Calculated properties

- CdCsScSe3 (space group P21/m): HSE06 calculated energy band gap 2.68 eV
- H5Li4Rh (space group I4/mmm): HSE06 calculated energy band gap 0.00 eV
- MoPtRh2 (space group Ama2): r2SCAN atomic volume 14.4 Å3/atom
- PdSc2Si (space group Amm2): r2SCAN real part of the dielectric function at 633 nm 0.66, imaginary part of the dielectric function at 633 nm 17
- CoCuPd (space group P4/nmm): r2SCAN CIELAB lightness L* 84, CIELAB red-green coordinate a* 1, yellowness (b*) 6, metric chroma C*_ab 6
- Ga5Sc4Ti (space group P4/mmm): r2SCAN ΔE_f -0.58 eV atom⁻¹
- Na5InCl8 (space group Cmmm): r2SCAN+rVV10 atomic volume 24.4 Å3/atom
- TmH2Cl (space group R-3m): r2SCAN+rVV10 (remark: 4f levels left out) ΔE_hull 0.0 meV atom⁻¹, crystallographic density D_x 6.32 g/cm³
- Au6Pd5Zr (space group Cmmm): r2SCAN real part of the dielectric function at 633 nm -2.6, imaginary part of the dielectric function at 633 nm 24
- Al2O6W (space group P42/mnm): r2SCAN ΔE_hull 13 meV atom⁻¹, cohesive energy (E_coh) 6.43 eV atom⁻¹, crystallographic density D_x 6.40 g/cm³, formation energy per atom including spin-orbit coupling -2.847 eV atom⁻¹
- PrSeTe2 (space group Cmcm): r2SCAN+rVV10 interband imaginary permittivity ε″ at 3 eV 3.0, interband imaginary permittivity ε″ at 5 eV 10
- Mg2Sc (space group C2/m): r2SCAN Sc 3d contribution to N(E_F) in states per eV per Sc atom 1.03
- Gd2N4U (space group Pbam): r2SCAN ΔE_hull 0.0 meV atom⁻¹, cohesive energy (E_coh) 6.43 eV atom⁻¹, crystallographic density D_x 9.91 g/cm³, formation energy per atom including spin-orbit coupling -1.792 eV atom⁻¹
- Ga2La2YZn2 (space group R-3m): r2SCAN D(E_F) 0.71 per eV per atom
- Br10FeY6 (space group P-1): r2SCAN+rVV10 net magnetic moment μ 0.12 Bohr magnetons per atom
- Ba3Eu2MoO9 (space group C2/m): r2SCAN atomic volume 16.0 Å3/atom
- Mg5NiPt4 (space group P4/mmm): r2SCAN distance between the nearest magnesium and nickel atoms 2.64 Å, distance between the nearest magnesium and platinum atoms 2.71 Å
- Cs2HSb (space group Pnma): r2SCAN+rVV10 m_e* along b 0.30 m0, electron mass parallel to the c-axis 0.36 m0, electron effective mass along a 0.45 m0
- BaAuGa2Sn (space group Imm2): r2SCAN Ba 5d contribution to N(E_F) in states per eV per Ba atom 0.34, Au 5d contribution to N(E_F) in states per eV per Au atom 0.085, Ga 4s contribution to N(E_F) in states per eV per Ga atom 0.062, Ga 4p contribution to N(E_F) in states per eV per Ga atom 0.34, Sn 5s contribution to N(E_F) in states per eV per Sn atom 0.058, Sn 5p contribution to N(E_F) in states per eV per Sn atom 0.31
- K5Se3 (space group I4/m): r2SCAN+rVV10 shifted to the HSE06 gap refractive index for 589 nm light polarised normal to the c axis 1.94, index of refraction along c at a wavelength of 589 nm 2.13
- Ac2Cs2O6Pu (space group C2/m): r2SCAN+U Cs 5p orbital occupancy per atom 5.9, Cs 5p-band center vs. VBM (occupied states) -8.76 eV, Ac 6d orbital occupancy per atom 1.1, Ac 6d-band center vs. VBM (occupied states) -2.58 eV, Ac 5f orbital occupancy per atom 0.4, Ac 5f-band center vs. VBM (occupied states) -2.02 eV
- Ga7InN8 (space group Cm): r2SCAN shifted to the HSE06 gap refractive index along the b axis at 589 nm 2.36, refractive index at 589 nm nearly normal to the ab plane 2.36, refractive index at 589 nm for light polarized at 3° to a 2.39
- Fe5MnO24P6 (space group P1): r2SCAN+U m*_h (9° off [1−1−1]) 8.1 m0, m_h at 8° to [100] 20 m0, m*_h (3° off [01−1]) 49 m0
- BaSe3Si (space group P21/c): r2SCAN+rVV10 shifted to the HSE06 gap RI at 589 nm (along a) 2.19, refractive index along the b axis at 589 nm 2.33, refractive index at 589 nm normal to the ab plane 2.34